Simulation summary

At the HSE06 on r2SCAN geometries level, an H atom (neighbours Ga at 1.79 Å (which has 3 O), In at 1.92 Å (4 O); nearest O at 2.75 and 2.82 Å) at an O vacancy holding one H (charge 0; as H on metal; the missing O was bonded to 1 In, 1 Ga and 1 Zn; nearest metals In at 2.0 Å, Zn at 2.2 Å, Ga at 2.4 Å, Zn at 3.1 Å and Zn at 3.2 Å) in amorphous In-Ga-Zn-O (In:Ga:Zn = 1:1:2) (remark: not checked against measurements; a learned potential made the glass; it may ionize in a larger cell; this form is never the stable one in HSE06) shows an isotropic ¹H hyperfine coupling of 6.7 MHz, a principal ¹H hyperfine value (smallest in size) of -2.1 MHz, a principal ¹H hyperfine value (middle in size) of -3.4 MHz and a principal ¹H hyperfine value (largest in size) of 25.6 MHz.
At the DFT (r2SCAN) level, an H atom (neighbours Zn at 1.71 Å (which has 3 O), In at 1.98 Å (4 O); nearest O at 2.72 and 2.80 Å) at an O vacancy holding one H (charge 0; as H on metal; the missing O was bonded to 1 In, 1 Ga and 1 Zn; nearest metals Zn at 1.7 Å, Ga at 2.0 Å, In at 2.6 Å, Ga at 3.1 Å and Ga at 3.3 Å) in amorphous In-Ga-Zn-O (In:Ga:Zn = 1:2:1) (remark: not checked against measurements; a learned potential made the glass; it may ionize in a larger cell; this form is never the stable one in HSE06) shows an isotropic ¹H hyperfine coupling of 93 MHz, a principal ¹H hyperfine value (smallest in size) of 85.0 MHz, a principal ¹H hyperfine value (middle in size) of 86.0 MHz and a principal ¹H hyperfine value (largest in size) of 107 MHz.
According to HSE06 on r2SCAN geometries, an H atom (neighbours In at 1.76 Å (which has 4 O), Zn at 1.93 Å (3 O); nearest O at 2.67 and 2.92 Å) at an O vacancy holding one H (charge 0; as H on metal; the missing O was bonded to 1 In, 1 Ga and 1 Zn; nearest metals In at 2.1 Å, Zn at 2.1 Å, Ga at 3.0 Å, Ga at 3.5 Å and Zn at 3.7 Å) in reduced-density amorphous InGaZnO4 (ρ = 4.75 g cm⁻³) (remark: not checked against measurements; a learned potential made the glass; this form is never the stable one in HSE06) has an isotropic ¹H hyperfine coupling of 3.0 MHz, a principal ¹H hyperfine value (smallest in size) of 1.8 MHz, a principal ¹H hyperfine value (middle in size) of 1.9 MHz and a principal ¹H hyperfine value (largest in size) of 5.2 MHz.
According to DFT (r2SCAN), an H atom (neighbours Ga at 1.66 Å (which has 3 O), Ga at 1.84 Å (4 O); nearest O at 2.69 and 2.72 Å) at an O vacancy holding one H (charge 0; as H on metal; the missing O was bonded to 1 In and 2 Ga; nearest metals Ga at 1.7 Å, Ga at 2.1 Å, In at 3.0 Å, Ga at 3.2 Å and Ga at 3.3 Å) in amorphous In-Ga-Zn oxide (In:Ga:Zn = 1:4:1) (remark: not checked against measurements; a learned potential made the glass; it may ionize in a larger cell; this form is never the stable one in HSE06) has an isotropic ¹H hyperfine coupling of 9.5 MHz, a principal ¹H hyperfine value (smallest in size) of 7.6 MHz, a principal ¹H hyperfine value (middle in size) of 8.1 MHz and a principal ¹H hyperfine value (largest in size) of 12.9 MHz.
According to HSE06 on r2SCAN geometries, an H atom (neighbours Ga at 1.70 Å (which has 4 O), In at 1.83 Å (4 O); nearest O at 2.25 and 2.50 Å) at an O vacancy with one H 2.4 Å away (charge 0; as H on metal; the missing O was bonded to 2 In and 1 Ga; the metals nearest to the vacant site are Ga at 1.7 Å, In at 2.0 Å, In at 2.6 Å, In at 3.1 Å and Ga at 3.5 Å) in In-Ga-O in the amorphous phase (In:Ga at. ratio 1:2) (remark: not checked against measurements; a learned potential made the glass; this form is never the stable one in HSE06) has an isotropic ¹H hyperfine coupling of 21.4 MHz, a principal ¹H hyperfine value (smallest in size) of 19.6 MHz, a principal ¹H hyperfine value (middle in size) of 19.8 MHz and a principal ¹H hyperfine value (largest in size) of 24.7 MHz.
At the DFT (r2SCAN) level, an H atom (neighbours Ga at 1.55 Å (which has 3 O), In at 1.95 Å (6 O); nearest O at 2.33 and 2.38 Å) at an O vacancy with one H 3.1 Å away (charge 0; as H on metal; the missing O was bonded to 1 In and 2 Ga; the metals nearest to the vacant site are Ga at 1.9 Å, Ga at 2.2 Å, In at 2.2 Å, Ga at 2.6 Å and Ga at 3.5 Å) in In-Ga-O in the amorphous phase (In:Ga at. ratio 1:1) (remark: not checked against measurements; a learned potential made the glass; it may ionize in a larger cell; this form is never the stable one in HSE06) shows an isotropic ¹H hyperfine coupling of 8.9 MHz, a principal ¹H hyperfine value (smallest in size) of 7.1 MHz, a principal ¹H hyperfine value (middle in size) of 7.8 MHz and a principal ¹H hyperfine value (largest in size) of 11.8 MHz.
According to HSE06 on r2SCAN geometries, an H atom (neighbours In at 1.85 Å (which has 4 O); nearest O at 2.59 and 2.70 Å) at an O vacancy with one H 2.3 Å away (charge 0; as H on metal; the missing O was bonded to 3 In and 1 Zn; the metals nearest to the vacant site are In at 1.9 Å, In at 2.0 Å, In at 2.7 Å, Zn at 2.7 Å and In at 3.4 Å) in amorphous In-Ga-Zn-O (In:Ga:Zn = 5:1:3) (remark: not checked against measurements; a learned potential made the glass; the structure isn't a minimum in HSE06; this form is never the stable one in HSE06) has an isotropic ¹H hyperfine coupling of 77 MHz, a principal ¹H hyperfine value (smallest in size) of 75.0 MHz, a principal ¹H hyperfine value (middle in size) of 76.2 MHz and a principal ¹H hyperfine value (largest in size) of 79.9 MHz.
At the LAK on r2SCAN geometries level, an H atom (neighbours Ga at 1.69 Å (which has 2 O), Zn at 1.83 Å (4 O); nearest O at 2.58 and 2.77 Å) at an O vacancy holding one H (charge 0; as H on metal; the missing O was bonded to 2 Ga and 1 Zn; nearest metals Zn at 1.7 Å, Ga at 2.1 Å, Ga at 2.5 Å, Ga at 3.0 Å and Ga at 3.2 Å) in Ga-Zn-O in the amorphous phase (Ga:Zn at. ratio 2:1) (remark: not checked against measurements; a learned potential made the glass; it may ionize in a larger cell; this form is never the stable one in HSE06) shows an isotropic ¹H hyperfine coupling of 98 MHz, a principal ¹H hyperfine value (smallest in size) of 92.0 MHz, a principal ¹H hyperfine value (middle in size) of 93.0 MHz and a principal ¹H hyperfine value (largest in size) of 109 MHz.